First-principles data

DFT-r2SCAN gives Pd at the Σ9 (114)[1-10] symmetric tilt grain boundary in bcc Mo (substituting for Mo 1.5 Å from the boundary plane, one solute atom per 0.84 nm²) (remark: this method missed its lab check) a segregation energy from substitutional solution in bulk molybdenum (negative when the solute is bound) of -0.86 eV.